Calculated properties

| Formula | Space group | System | Theory | Result |
|---|---|---|---|---|
| RbScZnBrCl5 | P1 | - | SevenNet-l3i5+D3(BJ) (machine-learned potential) | volume 29.1 Å³ per atom |
| RuNi3Si2 | P4mm | - | DFT-r2SCAN | formation energy -0.48 eV per atom |
| Eu2BiSb2 | Immm | - | DFT-PBEsol | spin polarisation near the Fermi level 80.99 %; shear modulus (Hill average) 27.44 GPa; Young's modulus (Hill average) 69.12 GPa; largest spin moment on one atom 6.781 μB; Poisson's ratio (Hill average) 0.260; longitudinal speed of sound in a polycrystal 3.166 km/s |
| Zr2Sn2PtS10 | P-3m1 | at a pressure of 0.5 GPa | PET-OMat-S+D3(BJ) (machine-learned potential) | lowest optical phonon at the zone centre (negative if imaginary) 18.63 cm⁻¹ |